Calculated properties

crystal; system; functional; remark; result
NH2/NH-terminated β-Si3N4(0001) with 6.0 NH2 nm⁻² and 6.0 NH nm⁻²; "Cl atom (in Cl2H2NZr; bonded to Zr; accepting an H bond from N; Cl-Zr 2.56 Å) of the adsorbed product of the step N-ZrCl3* + NH3 → N-ZrCl2(NH2)* + HCl (earlier: ZrCl4 binds at N-H and loses Cl as HCl), coverage = 0.67/nm2"; PBEsol ΔSCF on r2SCAN+rVV10 geometries; "not checked against measurements; the product may have lower forms"; E_B(Cl 2p3/2) − E_B(Cl 2p3/2, Cl bonded to Zr in ZrCl4 gas) -4.31 eV
(2×1)-reconstructed Si(100) surface with each dimer atom capped by one F; "Cl atom (in AlCl2; bonded to Al; Cl-Al 2.07 Å) of reacted AlCl3 (split into AlCl2F (with F from the slab, on F) and Cl (on Si)), coverage = 0.85/nm2"; r2SCAN ΔSCF on r2SCAN+rVV10 geometries; "not checked against measurements; other products may be lower"; "E_B(Cl 2p3/2) − E_B(Cl 2p3/2, Cl bonded to Al in AlCl3 gas) -1.29 eV; initial-state contribution to the Cl 2p3/2 core-level shift relative to Cl bonded to Al in gas-phase AlCl3 -0.12 eV; final-state term of ΔBE(Cl 2p3/2) vs. gas-phase AlCl3 (reference Cl bonded to Al) -1.17 eV"
(2×2)-O_hcp/Ru(0001) at θ_O = 0.25; "Cl atom (bonded to Si, and to Ru of the surface; Cl-Si 2.20 Å, Cl-surface Ru 2.56 Å) of intact adsorbed Si2Cl6, coverage = 0.99/nm2"; RPBE ΔSCF on r2SCAN+rVV10 geometries; "not checked against measurements; at best metastable, as a reacted form is lower"; BE(Cl 2p3/2) + Φ(adsorbate-free surface) − BE(Cl 2p3/2, Cl bonded to Si in Si2Cl6 gas) -2.28 eV
bare α-Al2O3(0001); "Cl atom (bonded to Al of the surface; Cl-surface Al 2.13 Å) of the adsorbed product of the step HfCl3* → HfCl2* + Cl* (earlier: HfCl4 dissociates at its bond to Cl), coverage 0.73 per nm²"; HSE06 ΔSCF on r2SCAN+rVV10 geometries; "not checked against measurements; the product may have lower forms"; E_B(Cl 2p3/2) − E_B(Cl 2p3/2, Cl bonded to Hf in HfCl4 gas) -3.08 eV
bare Rh(111); "Cl atom (in Cl3Ti; bonded to Ti, and to Rh of the surface; one of 2 alike) of the adsorbed product of the step TiCl4 → TiCl3* + Cl*, coverage 1.01 per nm²"; RPBE ΔSCF on r2SCAN+rVV10 geometries; "not checked against measurements; the product may have lower forms"; BE(Cl 2p3/2) + Φ(adsorbate-free surface) − BE(Cl 2p3/2, Cl bonded to Ti in TiCl4 gas) -2.35 eV
bare Mo(110); Cl atom (bonded to Hf, and to 2 Mo of the surface) of intact adsorbed HfCl4, coverage 0.89 per nm²; RPBE ΔSCF on r2SCAN+rVV10 geometries; not checked against measurements; BE(Cl 2p3/2) + Φ(adsorbate-free surface) − BE(Cl 2p3/2, Cl bonded to Hf in HfCl4 gas) -2.04 eV
α-cristobalite SiO2(101) surface with 4.9 single silanol groups per nm²; "Cl atom (in CH3Cl3MoO; bonded to Mo; accepting an H bond from O; one of 3 alike) of the adsorbed product of the step O-MoCl4* + MeOH → O-MoCl3(OMe)* + HCl (earlier: MoCl5 binds at O-H and loses Cl as HCl), coverage = 0.61/nm2"; HSE06 ΔSCF on r2SCAN+rVV10 geometries; "not checked against measurements; the product may have lower forms"; E_B(Cl 2p3/2) − E_B(Cl 2p3/2, Cl bonded to H in HCl gas) -2.86 eV
hydroxylated m-HfO2(-111) with terminal and bridging OH coverages of 2.3 and 2.3 nm⁻²; "Cl atom (in Cl3Ti; bonded to Ti, and to Hf of the surface; one of 2 alike) of the adsorbed product of the step O-H* + TiCl4 → O-TiCl3* + HCl, coverage = 0.76/nm2"; HSE06 ΔSCF on r2SCAN+rVV10 geometries; "not checked against measurements; the product may have lower forms"; E_B(Cl 2p3/2) − E_B(Cl 2p3/2, Cl bonded to Ti in TiCl4 gas) -2.08 eV
bare Al(111) slab; "Cl atom (in Cl2MoO; bonded to Mo) of the adsorbed product of the step MoO2Cl2 → MoOCl2* + O*, coverage = 0.91/nm2"; RPBE ΔSCF on r2SCAN+rVV10 geometries; "not checked against measurements; the product may have lower forms"; BE(Cl 2p3/2) + Φ(adsorbate-free surface) − BE(Cl 2p3/2, Cl bonded to Mo in MoO2Cl2 gas) -4.34 eV
Ir(111)-(2×2)-O (θ = 1/4, fcc sites); Cl atom (bonded to Ir of the surface) of reacted Si2Cl6 (split into Cl2Si (on Ir and O), Cl3OSi (with O from the slab, on Ir) and Cl (on Ir)), coverage = 0.98/nm2; PBEsol ΔSCF on r2SCAN+rVV10 geometries; "not checked against measurements; other products may be lower"; BE(Cl 2p3/2) + Φ(adsorbate-free surface) − BE(Cl 2p3/2, Cl bonded to Si in Si2Cl6 gas) -3.56 eV
bare Co(0001) slab; "Cl atom (in Cl2Si; bonded to Si; one of 2 alike) of reacted SiH2Cl2 (split into Cl2Si (on Co) and 2 × H (on Co)), coverage = 1.19/nm2"; PBEsol ΔSCF on r2SCAN+rVV10 geometries; "not checked against measurements; other products may be lower"; BE(Cl 2p3/2) + Φ(adsorbate-free surface) − BE(Cl 2p3/2, Cl bonded to Si in SiH2Cl2 gas) -2.37 eV
bare Cu(111) slab; "Cl atom (bonded to 3 Cu of the surface; one of 2 alike) of reacted CCl4 (split into CCl2 (on Cu) and 2 × Cl (on Cu)), coverage = 1.14/nm2"; PBEsol ΔSCF on r2SCAN+rVV10 geometries; "not checked against measurements; other products may be lower"; BE(Cl 2p3/2) + Φ(adsorbate-free surface) − BE(Cl 2p3/2, Cl bonded to C in CCl4 gas) -3.54 eV